{"compound": "(2×2)-O/Ru(0001) (0.25 ML, hcp hollow)", "system": "F atom (bonded to 3 Ru of the surface) of reacted NF3 (split into FN (on Ru) and 2 × F (on Ru)), coverage = 0.99/nm2", "method": "r2SCAN+rVV10", "remark": "other products may be lower", "min. F-Ru bond length (to surface) [Å]": 2.20, "longest F–Ru bond length to the surface [Å]": 2.23, "height relative to the topmost heavy atom of the surface before adsorption [Å]": 0.5}